Computed values

- Ga3NO3 in R-3m: PBEsol (remark: without LO-TO splitting) highest zone-center phonon 765 cm⁻¹
- Sn$_{2}$ZrTiS$_{4}$Se$_{4}$ in C2/m: r²SCAN+D3(BJ)-ATM calculated band gap 0.00 eV
- SrPt3Al2 in P6/mmm, on the lattice of LaPt3Al2: rMS-RPBEl density of states within about 0.2 eV of the Fermi level 0.277 states/eV per atom
- RbKBr$_{2}$ in R$\bar{3}$m: HSE06 formation energy -1.93 eV per atom
- Co$_{3}$Pt$_{3}$Ni$_{2}$ in Fmmm: HSEsol calculated band gap 0.00 eV
- LaCuBi$_{2}$ in P4/nmm: r2SCAN volume 26.9 Å³ per atom
- Ba$_{3}$MgCd$_{2}$O$_{6}$ in C2: HSE06 highest zone-centre vibration of the computed cell 593.1 cm⁻¹, energy of mixing from BaMgO2 and BaCdO2 in the P3121 structure 3.734 meV/atom
- Ge7C3 in Imm2: SG4 volume 15.6 Å³ per atom
- NaIn$_{3}$P$_{2}$Te$_{2}$ in P$\bar{4}$m2, with the lattice vectors of NaIn$_{3}$P$_{2}$Se$_{2}$: HSE06 calculated smallest direct gap 1.673 eV
- WNbMo3 in R3m: r2SCAN density 11.66 g/cm³, mean distance to the nearest neighbour 2.735 Å, lattice constant a 4.497 Å, lattice constant c 13.77 Å, mean distance from the W site to its 14 nearest neighbours 2.936 Å
- CaGa$_{4}$P$_{4}$S in R3m: PBEsol hole mass (harmonic mean over directions) 0.288 m_e
- CaHfSb2 in R3m: HSE12 calculated band gap 0.00 eV